| Compound | Space group | Functional | Clamped-ion permittivity ε_∞ computed with the r2SCAN functional |
|---|---|---|---|
| monoclinic Zr4TaN7 | C2/m | r2SCAN meta-GGA | 12.02 |
| hexagonal KLiO2 | P63/mmc | r2SCAN meta-GGA | 2.59 |
| orthorhombic disodium ditungstate (Na2W2O7) | Pnma | r2SCAN meta-GGA | 4.31 |
| triclinic Rb2TlP7 | P1 | r2SCAN meta-GGA | 5.73 |
| triclinic Sr2Sn2V4WMoO22 | P1 | r2SCAN meta-GGA | 3.82 |
| Cd2GeTe4 | I-4 | r2SCAN meta-GGA | 9.74 |
| orthorhombic indium(II) sulfide | - | r2SCAN meta-GGA | 8.40 |
| ZrTiNb2O6N2 | P-1 | r2SCAN meta-GGA | 6.28 |